Simulation summary

crystal & space group & system & theory & remark & result \\
\hline
beta-Ga$_{2}$O$_{3}$ & - & $\mathrm{Mg_{Ga}}$–$\mathrm{Si_{Ga}}$ pair, charge +1, spin 1/2, on the Ga site with 4 O at a mean 1.84 Å and the Ga site with 6 O at a mean 2.00 Å, about C1 symmetry, nucleus: O with 2 Ga at 1.92 to 2.09 Å and 1 Mg at 2.14 Å, with the most spin & r2SCAN on HSE06 geometries & in a test radical the isotropic part was over 25% off the all-electron value & isotropic ¹⁷O HFCC -90.8 MHz; anisotropic part b of the ¹⁷O hyperfine interaction (A∥ = a$_{iso}$ + 2b) -111 MHz \\
m-HfO$_{2}$ & - & $\mathrm{F_{O}}$–$\mathrm{Sn_{Hf}}$ pair, charge 0, spin 1/2, on the O site with 3 Hf at a mean 2.08 Å, about C1 symmetry, nucleus: O with 3 Hf at 2.12 to 2.22 Å and 1 Sn at 2.32 Å, 2.32 Å from the atom with the most spin & PBEsol on HSE06 geometries & this charge is never the stable one & isotropic ¹⁷O HFCC -40.4 MHz; anisotropic part b of the ¹⁷O hyperfine interaction (A∥ = a$_{iso}$ + 2b) -8.11 MHz; nuclear quadrupole coupling constant of ¹⁷O -0.93 MHz; Voronoi spin population of the atom 0.066 electrons \\
monoclinic ZrO2 & P21/c & Mg on Zr's site next to Nb on Zr's site, charge -2, spin 1/2, about C1 symmetry, nucleus: O with 3 Zr at 2.15 to 2.26 Å and 1 Nb at 2.21 Å, 2.21 Å from the atom with the most spin & PBEsol on HSE06 geometries & - & isotropic ¹⁷O HFCC 1.63 MHz; anisotropic part b of the ¹⁷O hyperfine interaction (A∥ = a$_{iso}$ + 2b) -2.77 MHz; nuclear quadrupole coupling constant of ¹⁷O -0.88 MHz; Voronoi spin population of the atom 0.028 electrons \\
anatase (TiO$_{2}$) & - & $\mathrm{Co_{Ti}}$ center, charge +1, spin 1, about Cs symmetry, nucleus: O with 1 Co at 1.85 Å and 2 Ti at 1.97 Å, 1.85 Å from the atom with the most spin & HSE06 hybrid DFT & a lower, rearranged state exists & isotropic ¹⁷O HFCC -0.16 MHz; anisotropic part b of the ¹⁷O hyperfine interaction (A∥ = a$_{iso}$ + 2b) -3.90 MHz; nuclear quadrupole coupling constant of ¹⁷O -6.13 MHz; asymmetry parameter of the electric-field-gradient (EFG) tensor 0.39; Voronoi spin population of the atom 0.008 electrons; p-projected spin magnetization within the atom's PAW sphere 0.004 electrons \\
ZrHfO$_{4}$ & Pc & $\mathrm{La_{Zr}}$–$\mathrm{Sc_{Hf}}$ pair, polar orthorhombic phase, Hf and Zr in alternate (001) planes, charge -1, spin 1/2, about C1 symmetry, nucleus: O with 1 O at 2.09 Å, 1 Sc at 2.09 Å, 1 Zr at 2.09 Å and 1 La at 2.31 Å, with the most spin & HSE06 hybrid DFT & this charge is never the stable one & isotropic ¹⁷O HFCC -62.0 MHz; anisotropic part b of the ¹⁷O hyperfine interaction (A∥ = a$_{iso}$ + 2b) -88.8 MHz; nuclear quadrupole coupling constant of ¹⁷O -9.40 MHz; asymmetry parameter of the electric-field-gradient (EFG) tensor 0.28; Voronoi spin population of the atom 0.546 electrons; local s-channel spin population (PAW-sphere projection) 0.011 electrons \\
hexagonal La$_{2}$O$_{3}$ & P$\bar{3}$m1 & $\mathrm{Hf_{La}}$–$\mathrm{Hf_{La}}$ pair, charge +1, spin 1/2, about C1 symmetry, nucleus: O with 1 Hf at 2.05 Å and 3 La at 2.39 to 2.46 Å, 2.05 Å from the atom with the most spin, mean of 2 alike & r2SCAN on HSE06 geometries & this charge is never the stable one; in a test radical the isotropic part was over 25% off the all-electron value & isotropic ¹⁷O HFCC -6.11 MHz; anisotropic part b of the ¹⁷O hyperfine interaction (A∥ = a$_{iso}$ + 2b) -4.54 MHz \\
cubic Y$_{2}$O$_{3}$ & Ia$\bar{3}$ & $\mathrm{Cu_{Y}}$ center, charge -1, spin 1/2, on the Y site with 6 O at a mean 2.28 Å, about C1 symmetry, nucleus: O with 1 Cu at 2.13 Å and 3 Y at 2.24 to 2.34 Å, 2.13 Å from the atom with the most spin & PBEsol on HSE06 geometries & - & isotropic ¹⁷O HFCC -32.8 MHz; anisotropic part b of the ¹⁷O hyperfine interaction (A∥ = a$_{iso}$ + 2b) -18.8 MHz; nuclear quadrupole coupling constant of ¹⁷O -3.29 MHz; Voronoi spin population of the atom 0.122 electrons \\
h-BN & P63/mmc & O on N's site next to O on N's site, at the measured lattice, charge +1, spin 1/2, about Cs symmetry, nucleus: O with 3 B at 1.45 to 1.56 Å, part of the defect, 1.56 Å from the atom with the most spin, mean of 2 alike & HSE06 hybrid DFT & - & isotropic ¹⁷O HFCC -66.7 MHz; anisotropic part b of the ¹⁷O hyperfine interaction (A∥ = a$_{iso}$ + 2b) -6.68 MHz; nuclear quadrupole coupling constant of ¹⁷O 5.71 MHz; asymmetry parameter of the electric-field-gradient (EFG) tensor 0.19; Voronoi spin population of the atom 0.053 electrons; local s-channel spin population (PAW-sphere projection) 0.007 electrons \\
α-Al2O3 & R-3c & Y on Al's site next to interstitial H, charge 0, spin 1/2, about C1 symmetry, nucleus: O with 4 Al at 1.86 to 1.98 Å and 1 H at 2.01 Å, 2.01 Å from the atom with the most spin & DD-PBE0 on HSE06 geometries & this charge is never the stable one & isotropic ¹⁷O HFCC -43.8 MHz; anisotropic part b of the ¹⁷O hyperfine interaction (A∥ = a$_{iso}$ + 2b) -10.2 MHz; nuclear quadrupole coupling constant of ¹⁷O 2.33 MHz; Voronoi spin population of the atom 0.055 electrons \\
α-quartz SiO$_{2}$ & P3$_{2}$21 & $\mathrm{Hf_{Si}}$–$\mathrm{N_{O}}$ pair, charge +2, spin 1/2, about C1 symmetry, nucleus: O with 1 N at 1.32 Å and 1 Si at 1.74 Å, 1.32 Å from the atom with the most spin & DD-PBE0 on HSE06 geometries & - & isotropic ¹⁷O HFCC -43.8 MHz; anisotropic part b of the ¹⁷O hyperfine interaction (A∥ = a$_{iso}$ + 2b) -52.3 MHz; nuclear quadrupole coupling constant of ¹⁷O -13.1 MHz; Voronoi spin population of the atom 0.277 electrons \\
monoclinic ZnGaInO$_{4}$ & P2/m & $\mathrm{W_{Ga}}$ center, Ga and Zn ordered in rows, charge +2, spin 1/2, about Cs symmetry, nucleus: O with 1 W at 1.93 Å and 3 In at 2.29 to 2.32 Å, 1.93 Å from the atom with the most spin & DD-PBE0 on HSE06 geometries & sensitive to the k-mesh & isotropic ¹⁷O HFCC -2.01 MHz; anisotropic part b of the ¹⁷O hyperfine interaction (A∥ = a$_{iso}$ + 2b) -9.35 MHz; nuclear quadrupole coupling constant of ¹⁷O 1.27 MHz; Voronoi spin population of the atom 0.062 electrons \\
tetragonal HfSiO$_{4}$ & I4$_{1}$/amd & $\mathrm{Al_{Si}}$–$\mathrm{Ti_{Hf}}$ pair, charge 0, spin 1/2, about Cs symmetry, nucleus: O with 1 Al at 1.83 Å, 1 Ti at 2.12 Å and 1 Hf at 2.41 Å, with the most spin & HSE06 hybrid DFT & - & isotropic ¹⁷O HFCC -50.9 MHz; anisotropic part b of the ¹⁷O hyperfine interaction (A∥ = a$_{iso}$ + 2b) -128 MHz; nuclear quadrupole coupling constant of ¹⁷O -14.5 MHz; asymmetry parameter of the electric-field-gradient (EFG) tensor 0.32; Voronoi spin population of the atom 0.874 electrons; local s-channel spin population (PAW-sphere projection) 0.013 electrons \\